DFT results

Crystal	Space group	System	Theory	Maximum site-projected spin moment [μB]
gadolinium vanadate (GdVO4)	I41/amd	+1.5% [110] uniaxial strain	HSE06	6.844
RbFeGaF6	P312	+3.6% [0001]/[1-100] shear strain	rSCAN	3.614